* amorphous In-Ga-Zn oxide (In:Ga:Zn = 1:1:2), Zn atom (bonded to 3 O and 1 H; to 4 O without the defect; 1.87 Å from the defect) at an O vacancy holding one H (charge +1; as H on metal; the missing O was bonded to 1 Ga and 2 Zn; nearest metals Ga at 1.9 Å, Zn at 1.9 Å, Zn at 2.5 Å, Ga at 3.3 Å and Zn at 3.4 Å): r2SCAN meta-GGA (remark: not checked against measurements; a learned potential made the glass; without the cell's charged background, about 0.2 eV higher per unit of positive charge; with the core hole its sign may differ) initial-state Zn 1s binding-energy shift (relative to its element's mean in the defect-free film) 0.66 eV, initial-state Zn 1s binding-energy shift (relative to the same atom without the defect) 1.10 eV
* H/Ge(100)-(2×1) (1 ML, one H per dimer atom), C atom (in C2H5; bonded to 3 H and C) of the adsorbed product of the step Ge-H* + ZnEt2 → Ge-Et* + ZnHEt, coverage = 0.78/nm2: r²SCAN on r²SCAN+rVV10 geometries (remark: the product may have lower forms) Bader charge of C (ground state) 0.04 e, Bader charge of C (with the core hole, counting its charge) -1.12 e, adsorbate's gain of Bader electrons with the core hole (which overstates the charge transfer) 0.25
* uncovered (100) face of Si0.5Ge0.5, reconstructed into asymmetric dimers with primitive (2×2) periodicity, C atom (bonded to 3 H and Si; one of 3 alike) of intact adsorbed SiMe3(NMe2), coverage = 0.82/nm2: r²SCAN on r²SCAN+rVV10 geometries (remark: one random arrangement of the alloy) Bader charge of C (ground state) -0.80 e, Bader charge of C (with the core hole, counting its charge) -1.44 e, adsorbate's gain of Bader electrons with the core hole (which overstates the charge transfer) 0.14, range of the initial-state C 1s shifts over the like atoms (highest less lowest) 0.25 eV
* amorphous phase of In-Ga-Zn-O with 10:1:1 cation stoichiometry, O atom (bonded to 3 In; to 4 In without the defect; 3.59 Å from the defect) at an O vacancy with one H 2.5 Å away (charge -1; as H on metal; the missing O was bonded to 3 In and 1 Ga; the metals nearest to the vacant site are Ga at 1.6 Å, In at 2.1 Å, In at 2.2 Å, In at 2.4 Å and In at 3.6 Å): r2SCAN meta-GGA (remark: such values missed their lab check; a learned potential made the glass; the structure isn't a minimum in HSE06; metals trap two of the electrons, and in HSE06 such forms are almost never as stable as charge +1; the sign means little, as η is near 1) quadrupole coupling C_Q of ¹⁷O -1.04 MHz, field-gradient asymmetry η 0.96
* Mg on Zr's site in amorphous ZrB2, mean over sites: PBEsol on r²SCAN geometries (remark: not checked against measurements; a learned potential made the glass; sites were chosen for an easy hop of the host's atom) binding energy to a neighbouring Zr vacancy (positive if they attract) 0.18 eV, barrier to hop into a neighbouring Zr vacancy 0.47 eV, activation energy of the vacancy hop relative to Zr's own (barrier difference less binding) -1.11 eV
* third TS of the aqueous Ge(OH)3-OGe(OH)3 + H3PO4 reaction (Ge-O bond-breaking pathway, cluster model of GeO2), 2 further explicit waters, etchant at 1 mol/L, associative path; at this point: Ge-O breaks: ωB97M-V/SMD//B3LYP-D4 Ge-O Wiberg bond order (bond to the leaving group) 0.13, intrinsic atomic orbital charge on the central Ge 1.79 e, intrinsic atomic orbital charge on the leaving O -0.84 e
* aqueous cleavage of the Si-Si bond of SiH-Si at a corner of a ten-atom cage cut from silicon and capped with H, as on a (111) face (a cluster model of silicon) by HF with H3O⁺, direct reaction with 1 M pre-associated etchant without forming an adduct, 3 extra explicit solvent waters: ωB97M-V/SMD//B3LYP-D4 (remark: this method missed its lab check; the change with temperature is unreliable) Gibbs energy barrier at 80 °C (largest rise from the reactants or any minimum reached first) 163.7 kJ/mol, log10 of the Eyring rate per bond in s⁻¹ (80 °C, 1 mol/L of preassociated etchant) -11.3
* second transition state in the aqueous oxidation of the Ge-Si bond of Ge(OH)3-SiH3 (a cluster model of SiGe) by H2O2 with F⁻, 3 further explicit waters, etchant at 1 mol/L, its parts already together, multistep oxidation; at this point: Ge-Si breaks: ωB97M-V/SMD//B3LYP-D4 Ge-Si Wiberg bond order (bond to the leaving group) 0.68, intrinsic atomic orbital charge on the central Ge 1.12 e, intrinsic atomic orbital charge on the leaving Si 0.76 e
* otherwise clean Si(001)-2×1 with rebonded SB steps, reaction Br* + H* → HBr(g) (recombinative desorption) at the two atoms of the upper terrace's last dimer (Si-Br and Si-H), 4.73 nm² cell: rev-vdW-DF2//r²SCAN+rVV10 (remark: not checked against measurements; other bonds change too; the steps were kept buckled, though a level form with spins is lower in some methods) reaction energy (to the separated products) 2.62 eV
* reaction Rh(acac)(cod)* → Rh(acac)* + cod* on Rh(111) precovered with 10.2 H per nm², 1.57 nm² cell, acac: acetylacetonate, cod: 1,5-cyclooctadiene: harmonic transition-state theory on RPBE//rev-vdW-DF2 (remark: only an estimate, as no saddle converged; may be too fast, as any rise to the separated fragments isn't counted; the reactant is unbound in this method, so this means little) log10 of the forward rate constant in s⁻¹ (200 °C) 1.2, log10 of the forward rate constant in s⁻¹ (300 °C) 3.9, log10 of the forward rate constant in s⁻¹ (400 °C) 5.7
* one Li adatom on free-standing monolayer 1H-MoS2 with two S vacancies, one per face at the closest possible separation, under 6% biaxial tensile strain: rev-vdW-DF2 on r²SCAN+rVV10 geometries (remark: the same calculation in r2SCAN+rVV10 missed its lab check) binding energy (at its deepest site, against the free atom, positive if bound) 2.78 eV, energy relative to the free atom (at the transition state for passing through) -1.08 eV, energy relative to an adatom on the pristine sheet (at its deepest site) -0.23 eV, energy relative to an adatom on the pristine sheet (at the transition state for passing through) 1.46 eV
* clean platinum (111) surface, ordered monolayer of the alkyne C14H26 (R-C≡CH → RCC* + ½ H2, R = dodecyl): BEEF-vdW on rev-vdW-DF2 geometries (remark: this kind of calculation missed its lab check) packing density with the lowest energy per molecule (out of 3.75, 4.28 and 5) 3.75 molecules/nm²
* amorphous phase of In-Ga-Zn-O with 2:1:3 cation stoichiometry, Ga atom (bonded to 4 O; 3.63 Å from the defect) at an O vacancy (charge 0; the missing O was bonded to 2 In and 1 Zn; nearest metals In at 1.7 Å, In at 2.2 Å, Zn at 2.4 Å, In at 3.0 Å and In at 3.1 Å): HSE06 on r²SCAN geometries (remark: such values missed their lab check; a learned potential made the glass; the sign means little, as η is near 1) quadrupole coupling C_Q of ⁷¹Ga -16.1 MHz
* ZnSe, Si_{Zn} center, defects of charge +2 at 1×10²⁰ cm⁻³, 300 K, single-mode relaxation time approximation, no scattering by free electrons or holes: r²SCAN + T-matrix and Boltzmann transport (remark: this method missed its lab check on dopants that give free carriers; the defect's scattering is probably a little low) phonon frequency (below which 50% of the heat is carried) 1.2 THz, phonon mean free path (below which 50% of the heat is carried) 180 nm
* the reaction MoOCl4* → MoCl4* + O* on Si-terminated Mo3Si(110) precovered with 3.0 N(CH3)2 per nm², 1.35 nm² cell: harmonic transition-state theory on rev-vdW-DF2 (remark: this method missed its lab check on clean surfaces' barriers; the barrier may be too high, as the path starts above the reactants' lowest state; the saddle has no imaginary mode on a rigid slab; the layer rearranges into a higher form than its reference, and a lower one may exist; may be too fast, as any rise to the separated fragments isn't counted) log10 of the forward rate constant in s⁻¹ (200 °C) 8.1, log10 of the forward rate constant in s⁻¹ (300 °C) 9.0, log10 of the forward rate constant in s⁻¹ (400 °C) 9.6, log10 of the reaction probability per collision from the gas (300 °C, if the layer doesn't block it) 0.0
* tin-oxo resist model compound Sn(CH3)2(OH)-OSn(OH)2CH3 undergoing Sn–O cleavage by HCl in aqueous medium, reactants plus 3 explicit H2O, preformed etchant complex conc. 1 M, incoming group attaches to the metal first: PBE0-D3(BJ)/SMD//B3LYP-D4 (remark: this method missed its lab check; the vibrations don't confirm a saddle; includes the metal's uptake of water; the metal may hold too few waters; forms with a further bridge, which can be much lower, were left out) Gibbs energy of the first transition state relative to the separated reactants (Sn-Cl forms, 25 °C) -22.1 kJ/mol